RPBE predicts that Si diffusion along the Σ11 (332)[1-10] symmetric tilt grain boundary in bcc Mo (remark: the same calculation in r2SCAN missed its lab check) has an E_seg relative to the most stable bulk Mo site (negative = bound) of -0.57 eV.